Simulation summary

Compound, Space group, Case, Functional, Theoretical band gap [eV]
Cu2GaO4Sc, P-3m1, 3 GPa, HSEsol, 2.62
B3GaN2P2, Amm2, 4.5 GPa, PBE0, 1.21